Simulation summary

Crystal, System, Theory, Remark, Result
(0001) face of ruthenium with 25% of its hcp hollows filled by oxygen in a 2×2 superstructure, "surface Ru atom (bonded to H, O and 9 Ru; 1.2 Å below the adsorbate-free surface's top heavy atom; one of 2 alike) beside reacted SiH2I2 (split into HISi (on O and Ru), H (on Ru) and I (on Ru)), 0.99 nm⁻² coverage", r2SCAN+rVV10, other products may be lower, length of the Ru–H bond 1.99 Å; length of the Ru–O bond 2.01 Å; minimum Ru–Ru bond length 2.56 Å; upper end of the Ru–Ru bond-length range 2.85 Å
pristine RuAl(110), "surface Ru atom (bonded to H, 6 Al and 4 Ru; level with the adsorbate-free surface's top heavy atom; one of 2 alike) beside intact adsorbed Ti(NMe2)4, 1.00 nm⁻² coverage", r2SCAN+rVV10, -, length of the Ru–H bond 2.06 Å; min. Ru-Al bond distance 2.53 Å; longest Ru–Al bond length 2.64 Å; minimum Ru–Ru bond length 2.96 Å; upper end of the Ru–Ru bond-length range 3.00 Å